Computed values

[ωB97M-V/SMD//B3LYP-D4] second transition state in the aqueous cleavage of the Si-H bond of Si(SiH3)3-H (a cluster model of silicon) by OH⁻, 1 further explicit water, etchant at 1 mol/L, associative path; at this point: Si-H breaks and H transfer: Wiberg bond index (WBI) for the Si-H bond to the departing group = 0.13, IAO atomic charge at the Si centre = 0.49 e, leaving H atom charge (IAO) = -0.53 e
[ωB97M-V/SMD//B3LYP-D4] first transition state in the aqueous cleavage of the Si-H bond of Si(SiH3)(SnH3)(OH)-H (a cluster model of SiGeSn) by HF2⁻, 3 further explicit waters, etchant at 1 mol/L, associative path; at this point: Si-F forms: Wiberg bond index (WBI) for the Si-H bond to the departing group = 0.88, IAO atomic charge at the Si centre = 0.73 e, leaving H atom charge (IAO) = -0.18 e, WBI(Si–F, forming) = 0.20